PBE0-D3(BJ)//ωB97X-D3(BJ) run on gas-phase dissociative ionization e⁻ + Me2NNH2 → CH3N(CH2)NH2⁺ + H + 2 e⁻, parent molecule: 1,1-dimethylhydrazine finished: thermochemical threshold at 0 K = 9.40 eV
LAK on r²SCAN geometries run on reduced-density amorphous InGaZnO4 (ρ = 4.75 g cm⁻³), O atom (bonded to 1 In, 1 Ga and 2 Zn; 3.10 Å from the defect) at an O vacancy holding one H (charge +1; as H on metal; the missing O was bonded to 3 In; nearest metals In at 1.9 Å, In at 2.1 Å, In at 2.1 Å, Zn at 3.2 Å and Zn at 3.4 Å) (remark: such values missed their lab check; a learned potential made the glass) finished: C_Q(¹⁷O) = 3.53 MHz